| Formula | Case | Functional | Remark | E$_{slab}$+ads − E$_{slab}$ − E$_{ads}$,free [eV] |
|---|---|---|---|---|
| HfCp(NMe2)3 adsorbed on Si(100)-(2×1), with one Cl on each dimer atom | molecular adsorption, coverage 0.85 nm⁻² | rev-vdW-DF2//r2SCAN+rVV10 | not checked against measurements; the gap nearly closes, so it's sensitive to the cell and method | -0.56 |